First-principles data

At the DFT-PBEsol level, Zr2RuRh (Fm-3m) shows an elastic Debye temperature of 281.9 K.